| Compound | Space group | System | Method | Remark | Result |
|---|---|---|---|---|---|
| Σ29 (423)[11-2] symmetric tilt grain boundary in CsCl-type IrAl | - | - | RPBE | not checked against measurements | grain boundary energy 1.314 J/m² |
| 4H-SiC (space group P6₃mc) in which In replaces 2.78% of the C atoms (1.3×10²¹ cm⁻³) | - | periodic array of neutral dopants, site beside 4 Si (hexagonal), at the undoped r2SCAN lattice, site symmetry 3m, no spin-orbit coupling | HSE06 on r2SCAN geometries | not checked against measurements; another form is close in energy, and other methods may prefer it | theoretical mean energy of the second-lowest majority-spin In p level in the gap (above the valence band edge) 1.26 eV; theoretical bottom of the second-lowest majority-spin In p level in the gap (above the valence band edge) 1.18 eV; theoretical top of the second-lowest majority-spin In p level in the gap (above the valence band edge) 1.28 eV; filling of the second-lowest majority-spin In p level in the gap 100 %; share on In of the second-lowest majority-spin In p level in the gap 31 % |
| NiSi | Pnma, orthorhombic | substitutional Mg impurity at the Si site (Mg(Si)) | PBEsol + defect scattering theory | not checked against measurements | residual resistivity in the dilute limit (averaged over directions) 6.00 μΩ cm per at.% |
| amorphous In-Zn oxide (In:Zn = 5:1) | - | O atom (bonded to 3 In at 2.04 to 2.14 Å), defect-free, quenched sample 1 | HSE06 on r2SCAN geometries | such values missed their lab check; a learned potential made the glass | quadrupole coupling C_Q of ¹⁷O 4.99 MHz |